crystal  space group  expt.  theory  remark  ΔEf [eV atom⁻¹]
iron(II) iodide  #164  formation enthalpy = -24.2 kcal/mol, or -0.35 eV/atom (298 K)  PET-OMat-S (machine-learned potential)  not the ground state; doubtful: it includes the strain energy of another functional's geometry  -0.20
Fe3Ni2  #166  -  DFT (r2SCAN)  doubtful: it includes the strain energy of another functional's geometry  0.00
TiCrSb2  P-3m1  -  PET-OMat-S (machine-learned potential)  -  -0.16
SnSiC2  #122  -  PET-OMat-S (machine-learned potential)  -  0.28
ilmenite-type lithium tantalate  #148  LiTaO3 (hexagonal, R3c): formation enthalpy = -1419.2 kJ/mol (298 K)  DFT (PBEsol)  doubtful: it includes the strain energy of another functional's geometry  -2.69
MnFeNi2Pt4  #139  -  PET-OMat-S (machine-learned potential)  -  -0.27
Co3Pt2Cu3  P-4m2  -  optB88-vdW  doubtful: it includes the strain energy of another functional's geometry  0.02
BiSbTe3  #10  -  MACE-MPA-0 (machine-learned potential)  doubtful: it includes the strain energy of another functional's geometry  -0.21